Calculated properties

| crystal | space group | system | theory | remark | result |
|---|---|---|---|---|---|
| Co₇Ti | P6̄m2 | - | PBEsol | doubtful | second-order elastic constant C13 134.9 GPa; second-order elastic constant C33 416.8 GPa; second-order elastic constant C44 93.26 GPa; largest on-site spin moment 1.452 μB; Hill-averaged Poisson ratio 0.317; longitudinal sound speed in the polycrystalline material 6.340 km s⁻¹ |
| Al₃CoIr₂ | P4/mmm | - | PBEsol | - | second-order elastic constant C13 152.4 GPa; second-order elastic constant C33 386.1 GPa; second-order elastic constant C44 141.4 GPa; largest on-site spin moment 0.316 μB; Hill-averaged Poisson ratio 0.260; longitudinal sound speed in the polycrystalline material 5.939 km s⁻¹ |
| K2TeCl4I2 | I4/m | - | r2SCAN | - | second-order elastic constant C13 9.79 GPa; second-order elastic constant C33 21.41 GPa; second-order elastic constant C44 7.25 GPa; Hill-averaged Poisson ratio 0.289; longitudinal sound speed in the polycrystalline material 2.302 km s⁻¹; speed of sound (shear waves, polycrystal) 1.253 km s⁻¹ |
| BFe₅Si₂ | I4/mcm | - | PBEsol | - | second-order elastic constant C13 107.4 GPa; second-order elastic constant C33 377.9 GPa; second-order elastic constant C44 91.82 GPa; largest on-site spin moment 1.848 μB; Hill-averaged Poisson ratio 0.261; longitudinal sound speed in the polycrystalline material 7.221 km s⁻¹ |
| NiAs-type NbS | P63/mmc | - | r2SCAN | - | second-order elastic constant C13 138.2 GPa; second-order elastic constant C33 356.8 GPa; second-order elastic constant C44 177.3 GPa; Hill-averaged Poisson ratio 0.263; longitudinal sound speed in the polycrystalline material 7.015 km s⁻¹; speed of sound (shear waves, polycrystal) 3.976 km s⁻¹ |
| Co₅MoPtTa | P4/mmm | - | PBEsol | - | second-order elastic constant C13 206.2 GPa; second-order elastic constant C33 406.2 GPa; second-order elastic constant C44 190.2 GPa; largest on-site spin moment 0.419 μB; Hill-averaged Poisson ratio 0.272; longitudinal sound speed in the polycrystalline material 6.028 km s⁻¹ |
| PtPdAgGa | P4mm | - | HSE06 | - | second-order elastic constant C13 121.9 GPa; second-order elastic constant C33 186.1 GPa; second-order elastic constant C44 63.61 GPa; Hill-averaged Poisson ratio 0.342; longitudinal sound speed in the polycrystalline material 4.113 km s⁻¹; speed of sound (shear waves, polycrystal) 2.016 km s⁻¹ |
| AlBGa₄P₆ | P3m1 | - | PBEsol | - | second-order elastic constant C13 46.10 GPa; second-order elastic constant C33 201.7 GPa; second-order elastic constant C44 49.59 GPa; Hill-averaged Poisson ratio 0.251; calculated Vickers hardness (empirical relation) 8.286 GPa; longitudinal sound speed in the polycrystalline material 6.665 km s⁻¹ |
| Cu₃Ni₄ | I4/mmm | - | PBEsol | - | second-order elastic constant C13 170.1 GPa; second-order elastic constant C33 256.4 GPa; second-order elastic constant C44 119.9 GPa; largest on-site spin moment 0.466 μB; Hill-averaged Poisson ratio 0.321; longitudinal sound speed in the polycrystalline material 5.745 km s⁻¹ |
| Hf₂Mn | I4/mmm | lattice fixed to that of Ta₂Mn | PBEsol | - | second-order elastic constant C13 149.5 GPa; second-order elastic constant C33 315.4 GPa; second-order elastic constant C44 46.57 GPa; Hill-averaged Poisson ratio 0.363; longitudinal sound speed in the polycrystalline material 4.408 km s⁻¹; speed of sound (shear waves, polycrystal) 2.046 km s⁻¹ |
| Al₃O₇P | R3m | - | r2SCAN | - | second-order elastic constant C13 124.0 GPa; second-order elastic constant C33 350.2 GPa; second-order elastic constant C44 95.20 GPa; Hill-averaged Poisson ratio 0.281; longitudinal sound speed in the polycrystalline material 9.779 km s⁻¹; speed of sound (shear waves, polycrystal) 5.394 km s⁻¹ |
| N₂OTaY | P4mm | at p = 10 GPa | PBEsol | - | second-order elastic constant C13 144.4 GPa; second-order elastic constant C33 262.3 GPa; second-order elastic constant C44 43.33 GPa; Hill-averaged Poisson ratio 0.344; longitudinal sound speed in the polycrystalline material 5.934 km s⁻¹; speed of sound (shear waves, polycrystal) 2.897 km s⁻¹ |
| Mn₅P₃ | I4/mcm | - | PBEsol | - | second-order elastic constant C13 142.5 GPa; second-order elastic constant C33 206.7 GPa; second-order elastic constant C44 92.63 GPa; largest on-site spin moment 1.762 μB; Hill-averaged Poisson ratio 0.314; longitudinal sound speed in the polycrystalline material 5.737 km s⁻¹ |
| As₂PbS₄ | R3̄m | - | LDA | - | second-order elastic constant C13 35.54 GPa; second-order elastic constant C33 65.73 GPa; second-order elastic constant C44 49.29 GPa; Hill-averaged Poisson ratio 0.222 |
| AlZnZr₂ | P4/mmm | - | SOGGA | - | second-order elastic constant C13 94.25 GPa; second-order elastic constant C33 153.0 GPa; second-order elastic constant C44 94.91 GPa; Hill-averaged Poisson ratio 0.312; longitudinal sound speed in the polycrystalline material 5.312 km s⁻¹; speed of sound (shear waves, polycrystal) 2.775 km s⁻¹ |
| C₂MoNb | P6̄m2 | - | PBEsol | - | second-order elastic constant C13 161.5 GPa; second-order elastic constant C33 803.7 GPa; second-order elastic constant C44 150.6 GPa; Hill-averaged Poisson ratio 0.278; longitudinal sound speed in the polycrystalline material 8.190 km s⁻¹; speed of sound (shear waves, polycrystal) 4.544 km s⁻¹ |